First-principles data

compound  symmetry  functional  theoretical band gap with spin-orbit coupling [eV]
Ta6FeIn  Pm-3, #200  DFT-r2SCAN  0.00
Ba2Au2BiSb  P-6m2, #187  DFT-HSE06  0.00
CaAu3  Pmmn  DFT-r2SCAN  0.00
Ta4Pt3S16  C2/m, #12  DFT-HSE06  0.00